DFT results

hexagonal Ti₂AlC (#194), Re_Al; optB86b-vdW on r2SCAN geometries (remark: not checked against measurements); solution energy (against bulk Re and bulk Al): 2.00 eV